Calculated properties

ordered MgSe₀.₂S₀.₈ (space group No. 139) / r²SCAN with spin-orbit coupling, ΔSCF / Stokes shift of Sb³⁺: 0.80 eV